Formula	System	Method	Remark	Result
clean Rh(111)	C atom (in CH3; bonded to 3 H, and to 2 Rh of the surface) of the adsorbed product of the step AlMe3 → AlMe2* + Me*, coverage 1.01 per nm²	r2SCAN+rVV10	the product may have lower forms	shortest C–H bond length 1.09 Å; longest C-H bond distance 1.16 Å; d$_{min}$(C_ads–Rh_surf) 2.12 Å; longest C–Rh bond length to the surface 2.35 Å; height z (z = 0 at the top heavy atom of the adsorbate-free surface) 1.9 Å
chlorinated α-Al$_2$O$_3$ (0001), terminal Cl at 5.1 nm⁻², bridging OH at 5.1 nm⁻²	C atom (in C9H24HfN3; bonded to 2 H, N and C; one of 3 alike) of the adsorbed product of the step O-H* + Hf(NEtMe)4 → O-Hf(NEtMe)3* + HNEtMe, coverage 0.73 per nm²	r2SCAN+rVV10	the product may have lower forms	shortest C–H bond length 1.09 Å; longest C-H bond distance 1.10 Å; r(C-N) 1.48 Å; bond distance R(C–C) 1.52 Å; height z (z = 0 at the top heavy atom of the adsorbate-free surface) 2.8 Å
p(2×2)-O/Ir(111) (0.25 ML, fcc hollow)	C atom (bonded to 2 H, N and C; C-N 1.39 Å, C-C 1.51 Å) of intact adsorbed SiH3(NEt2), coverage 0.98 per nm²	r2SCAN+rVV10	at best metastable, as a reacted form is lower	shortest C–H bond length 1.09 Å; longest C-H bond distance 1.26 Å; height z (z = 0 at the top heavy atom of the adsorbate-free surface) 1.8 Å
hydroxylated (0001) surface of wurtzite ZnO with 5.6 bridging OH groups per nm²	C atom (in C5H15N2Sn; bonded to 3 H and N; one of 4 alike) of the adsorbed product of the step O-H* + SnMe(NMe2)3 → O-SnMe(NMe2)2* + HNMe2, coverage 0.92 per nm²	r2SCAN+rVV10	the slab has an unscreened polarization field; the product may have lower forms	shortest C–H bond length 1.09 Å; longest C-H bond distance 1.11 Å; r(C-N) 1.45 Å; height z (z = 0 at the top heavy atom of the adsorbate-free surface) 3.9 Å
clean anatase TiO$_2$(101) surface	C atom (bonded to 3 H and Al; one of 2 alike) of intact adsorbed AlMe3, coverage 0.86 per nm²	r2SCAN+rVV10	-	shortest C–H bond length 1.09 Å; longest C-H bond distance 1.10 Å; r(C-Al) 1.95 Å; height z (z = 0 at the top heavy atom of the adsorbate-free surface) 2.7 Å
NH-terminated TiN(111) (1 ML of NH on the sites of the next N layer)	C atom (bonded to 3 H and C; one of 2 alike) of intact adsorbed AlMe2(OiPr), coverage 1.08 per nm²	r2SCAN+rVV10	an idealized termination	shortest C–H bond length 1.09 Å; longest C-H bond distance 1.10 Å; bond distance R(C–C) 1.52 Å; height z (z = 0 at the top heavy atom of the adsorbate-free surface) 3.6 Å
clean Mo(110)	C atom (in C2H6FSi; bonded to 3 H and Si, and to Mo of the surface) of reacted SiMe3F (split into C2H6FSi (on Mo) and CH3 (on Mo)), coverage 0.89 per nm²	r2SCAN+rVV10	other products may be lower	shortest C–H bond length 1.09 Å; longest C-H bond distance 1.12 Å; r(C-Si) 1.91 Å; C–Mo bond length to the surface 2.64 Å; height z (z = 0 at the top heavy atom of the adsorbate-free surface) 2.7 Å
bare β-Si3N4(10-10)	C atom (bonded to 3 H and Si; C-Si 1.83 Å; one of 2 alike) of intact adsorbed SiMe3Cl, coverage 0.76 per nm²	r2SCAN+rVV10	at best metastable, as a reacted form is lower	shortest C–H bond length 1.09 Å; longest C-H bond distance 1.10 Å; height z (z = 0 at the top heavy atom of the adsorbate-free surface) 3.1 Å
bare monoclinic-phase HfO$_2$ ($\bar{1}$11) substrate	C atom (in C4H12HfN2; bonded to 3 H and N; one of 4 alike) of the adsorbed product of the step Hf(NMe2)3* → Hf(NMe2)2* + NMe2* (earlier: Hf(NMe2)4 dissociates at its bond to NMe2), coverage 0.76 per nm²	r2SCAN+rVV10	the product may have lower forms	shortest C–H bond length 1.08 Å; longest C-H bond distance 1.10 Å; r(C-N) 1.48 Å; height z (z = 0 at the top heavy atom of the adsorbate-free surface) 1.9 Å
clean Co(0001)	C atom (in C5H16NSi2; bonded to 3 H and Si; one of 5 alike) of reacted SiMe3(NHSiMe3) (split into C5H16NSi2 (on Co) and CH3 (on Co)), coverage 0.68 per nm²	r2SCAN+rVV10	other products may be lower	shortest C–H bond length 1.09 Å; longest C-H bond distance 1.10 Å; r(C-Si) 1.89 Å; height z (z = 0 at the top heavy atom of the adsorbate-free surface) 3.3 Å
Ta$_2$O$_5$ (amorphous, 4.7 surface OH per nm²)	C atom (in C7H12NOZr; bonded to 3 H and N; one of 2 alike) of the adsorbed product of the step O-Zr(C5H5)(NMe2)2* + H2O → O-Zr(C5H5)(NMe2)(OH)* + HNMe2 (earlier: ZrCp(NMe2)3 binds at O-H and loses NMe2 as HNMe2), coverage 0.79 per nm²	r2SCAN+rVV10	one small patch, and a learned potential made the glass; the surface is metastable, as it has a lower form; the product may have lower forms	shortest C–H bond length 1.09 Å; longest C-H bond distance 1.10 Å; r(C-N) 1.44 Å; height z (z = 0 at the top heavy atom of the adsorbate-free surface) 1.7 Å
bare (10$\bar{1}$0) face of GaN	C atom (bonded to 3 H, and to Ga of the surface) of intact adsorbed AlMe3, coverage 1.01 per nm²	r2SCAN+rVV10	partly dissociated, with a bond stretched by over 18%; at best metastable, as a reacted form is lower	shortest C–H bond length 1.09 Å; longest C-H bond distance 1.10 Å; C–Ga bond length to the surface 2.00 Å; height z (z = 0 at the top heavy atom of the adsorbate-free surface) 2.0 Å
1 ML H(fcc)/Ru(0001)	C atom (in a molecule with no bond to the surface; bonded to 3 H and N; one of 6 alike) of intact adsorbed HfCp(NMe2)3, coverage 0.99 per nm²	r2SCAN+rVV10	at best metastable, as a reacted form is lower	shortest C–H bond length 1.09 Å; longest C-H bond distance 1.10 Å; r(C-N) 1.45 Å; height z (z = 0 at the top heavy atom of the adsorbate-free surface) 3.8 Å
clean Cu(111)	C atom (in C4H10AlO; bonded to 3 H and C; one of 2 alike) of the adsorbed product of the step AlMe2(OiPr) → AlMe(OiPr)* + Me*, coverage 1.14 per nm²	r2SCAN+rVV10	the product may have lower forms	shortest C–H bond length 1.09 Å; longest C-H bond distance 1.10 Å; bond distance R(C–C) 1.51 Å; height z (z = 0 at the top heavy atom of the adsorbate-free surface) 3.4 Å